First-principles data

At the LDA level, r-TiO$_{2}$ (rutile phase) ((101) film coherently strained to MoO$_{2}$, space group P1, axes of the ideal rutile cell) (remark: the same calculation in PBEsol on the r2SCAN+rVV10 structure missed its lab check) shows an optical permittivity along a of 6.44, an optical permittivity along b of 6.73 and an optical permittivity along c of 8.56.
According to r2SCAN-D4/SMD//B3LYP-D4 with no outer waters, the aqueous conversion of [Mn(H2O)6]²⁺ (octahedral, sextet) to [Mn(H2O)7]²⁺ (capped trigonal prismatic, sextet) (reaction balanced with liquid water) (remark: not checked against measurements) has a standard Gibbs energy change at 25 °C of 13.2 kJ/mol.